Simulation summary

formula	space group	theory	D_calc [g/cm³]	experiment
orthorhombic Sr₃GeO	No. 74	r2SCAN+rVV10	4.60	-
monoclinic Sr₂ZnRuO₆ (strontium zinc ruthenium oxide)	No. 14	r2SCAN	5.94	-
Sr2MgAg4In3	P-4m2	r2SCAN	6.39	-
tetragonal SrTiO3	I4/mcm	r2SCAN	5.11	SrTiO3 (Pm-3m): density = 5.1 g/cm³
monoclinic SrAs₂O₄	No. 12	r2SCAN+rVV10	4.20	-
tetragonal Tl₂MoCl₆ (thallium molybdenum chloride)	No. 139	r2SCAN+U+rVV10	5.09	-
tetragonal Ag₂RuF₆ (silver ruthenium fluoride)	No. 128	r2SCAN	5.42	-
tetragonal (H₅O₂)₂(SO₄)	No. 114	r2SCAN+rVV10	1.68	-